Simulation summary

## CaMgGe (Pnma)
evGW0@r2SCAN results
calculated band-gap energy: 0.3 eV